DFT results

trigonal K4V5O12 (space group P-3m1, no. 164) by PBE+U => cell parameter a 5.552 Å, unit-cell parameter c 9.830 Å
hexagonal NaNbNCl (space group P-6m2, no. 187) by GGA-PBEsol (remark: doubtful: the k-mesh, or the interpolation on it, may be too coarse) => density of states within about 0.2 eV of the Fermi energy 0.515 states/eV per atom
rhombohedral LaBiFe2O6 (space group R32, no. 155) by RPBE => density of states within about 0.2 eV of the Fermi energy 0.513 states/eV per atom, spin polarisation near the Fermi level -53.45 %, maximum spin magnetic moment on a single atom 2.875 μB
orthorhombic TiSiCSn (space group Pmn21, no. 31) by GGA-PBEsol => cell volume per atom 15 Å³/atom
SnSe2, atomically thin sheet by GGA-PBEsol => ⟨dNN⟩ 2.710 Å, height difference Δz between the highest and lowest atoms 3.177 Å, cell parameter a 3.803 Å, average distance from the Sn site to its 6 nearest neighbors 2.710 Å
BaCaTi2O6 (space group Fm-3m) by GGA-PBEsol => calculated band-gap energy 1.8 eV
Ba2ZrTiO6 (space group P4mm) by rigid-ion Morse (force field) => cell volume per atom 14 Å³/atom
monoclinic InTe (space group C2/m, no. 12), under biaxial strain of -1.5% in the (001) plane by PBE+D3(BJ) => cell parameter a 12.20 Å, lattice constant b 4.389 Å, unit-cell parameter c 4.852 Å, density ρ 6.591 g/cm^3, ⟨dNN⟩ 2.863 Å, distance from tellurium to the closest atom in its first coordination shell 2.897 Å; vs lab value: unstrained InTe (I4/mcm): density = 6.29 g/cm³ (298 K)
In7AlSb7As (space group Pm) by r2SCAN meta-GGA (remark: doubtful: the gap is so narrow that the bands may be crossed or inverted) => calculated minimum vertical band gap 0.018 eV
rhombohedral RbAuC2N2 (space group R-3, no. 148), in the unit cell of KAuC2N2 by GGA-PBE => ⟨dNN⟩ 1.596 Å, average distance from the Rb site to its 6 nearest neighbors 2.941 Å
tetragonal TiMo5 (space group P4/mmm, no. 123), uniaxially strained by -1% along [100] by GGA-PBEsol (remark: doubtful: the k-mesh, or the interpolation on it, may be too coarse) => density of states within about 0.2 eV of the Fermi energy 0.543 states/eV per atom
monoclinic ZrHfSi4 (space group P2/c, no. 13) by r2SCAN meta-GGA => cell volume per atom 16 Å³/atom